crystal & system & theory & remark & total energy relative to the wurtzite structure [meV per formula unit] \\
\hline
Hf-doped layered hexagonal GaN with charge-compensating cation vacancies (Hf on 18.8%, vacancies on 6.25% of cation sites), layers held flat & stress-free, Ga$_{36}$Hf$_9$N$_{48}$ SQS supercell, one configuration & DFT (LDA) & not checked against measurements & 222.1 \\
cation-deficient rocksalt Al$_{0.67}$Sc$_{0.33}$N with 18.8% Ge and 6.25% compensating vacancies on the cation sublattice & stress-free, Al$_{20}$Sc$_{16}$Ge$_9$N$_{48}$ SQS supercell, one configuration & DFT-PBEsol & the same calculation in r2SCAN+rVV10 missed its lab check & 69.7 \\
zinc blende AlN with Zn on 8.33% of the cation sites and Ta on 4.17% of the cation sites & stress-free, one quasi-random Al42Zn4Ta2N48 cell & DFT (LDA) & not checked against measurements & 77.1 \\
Gd-doped rocksalt AlN with 8.33% of the cation sites substituted & stress-free, Al$_{44}$Gd$_4$N$_{48}$ SQS supercell, one configuration & HSE06 on r²SCAN+rVV10 geometries & the same calculation in r2SCAN+rVV10 missed its lab check & 373.6 \\
rock salt Al0.67Sc0.33N with Y on 2.08% of the cation sites & stress-free, one quasi-random Al31Sc16YN48 cell & HSE06 on r²SCAN+rVV10 geometries & the same calculation in r2SCAN+rVV10 missed its lab check & 120.3 \\
zincblende ZnO with 50% Ca cation substitution & stress-free, Zn$_{24}$Ca$_{24}$O$_{48}$ SQS supercell, one configuration & r²SCAN+rVV10 & not checked against measurements & 83.7 \\
La-doped rocksalt Al$_{0.83}$Sc$_{0.17}$N with 2.08% of the cation sites substituted & stress-free, Al$_{39}$Sc$_8$LaN$_{48}$ SQS supercell, one configuration & r²SCAN+rVV10 & this method missed its lab check & 273.3 \\
Si-doped layered hexagonal Al$_{0.75}$Sc$_{0.25}$N with charge-compensating cation vacancies (Si on 12.5%, vacancies on 4.17% of cation sites), layers held flat & stress-free, Al$_{28}$Sc$_{12}$Si$_6$N$_{48}$ SQS supercell, one configuration & DFT (LDA) & not checked against measurements & 118.4 \\